DFT results

| Formula | Symmetry | Theory | Formation energy [eV/atom] |
|---|---|---|---|
| ordered In0.8Al0.2P0.6As0.4 | No. 44 | LDA | -0.28 |